Q: What does HSE06 on r2SCAN+rVV10 geometries give for Gd-doped layered hexagonal GaN (33.3% of cation sites, layers held flat) (epitaxial constraint: wurtzite-phase (0001), biaxial strain +3%, single quasirandom configuration, Ga32Gd16N48) (remark: not checked against measurements)?
A: The energy relative to the wurtzite film is 258.5 meV per formula unit.